The reaction Y-O + HBr → Y-Br + H-O of one molecule with one Y-O bond in a-Y2O3 (at one 2.28 Å bond picked for a low transition state and for a low product, with the attacked Y bonded to 5 O, and the leaving O to 4 Y at angles of 92°, 92° and 132° to the bond) was studied in r²SCAN+rVV10 (remark: a learned potential made the glass; other bonds change too; the molecule falls apart with no barrier; the attacked bond doesn't fully break; includes a lasting rearrangement of the glass), where its zero-point correction to the reaction energy (from the free gas and the empty glass) equals 0.16 eV.